ωB97M-V//r2SCAN+rVV10 gives the reaction O-H* + HfCp(NMe2)3 → O-Hf(C5H5)(NMe2)2* + HNMe2 (HfCp(NMe2)3 = (cyclopentadienyl)tris(dimethylamido)hafnium) at a full inhibitor layer of acetic acid (bound by AcOH + OH* → C2H3O2* + H2O; 3.4 per nm²), less one molecule per cell, on a-SiO2 with a surface OH coverage of 4.1 per nm² (surface cell area 1.45 nm²) (remark: not checked against measurements; from a constrained structure, not a true saddle; one patch of a glass that a learned potential made; the slab has a lower form) a ΔE‡ relative to the separated reactants of -0.49 eV, an ETS − EIS, with the adsorbed state as initial state (IS) of 0.52 eV and a ΔETS, inhibited minus uninhibited surface, each at its best site of 1.22 eV.

HSE06 on r2SCAN geometries gives an O atom (bonded to 1 In and 3 Zn at 1.95 to 2.08 Å) in InGaZnO4 with an amorphous structure (no defects, quench #5) (remark: such values missed their lab check; a learned potential made the glass; the sign means little, as η is near 1) a ¹⁷O quadrupolar coupling constant C_Q of -2.37 MHz.